First-principles data

* ceria (cerium(IV) oxide), interstitial Mo atom (Mo_i): DD-RSH-CAM ZPL energy for electron capture by the +3 charge state 2.53 eV, reorganization energy for electron capture by the q = +3 defect 0.51 eV, mean phonon energy of the q → q − 1 electron-capture transition with q = +3 54 meV, lower bound on the Huang–Rhys factor S for electron capture in charge state +3 9.4, classical electron capture barrier ΔEb (initial charge +3) 1.98 eV, emission peak energy for radiative electron capture in charge state +3 2.02 eV
* cubic cadmium zinc selenide CdZn3Se4 (space group No. 215), In incorporated on the Cd sublattice (InCd), optimal growth conditions for forming the defect: r2SCAN with HSE06 band edges formation energy (charge +1, Fermi level at VBM) -1.30 eV, formation energy (charge 0, Fermi level at VBM) 0.78 eV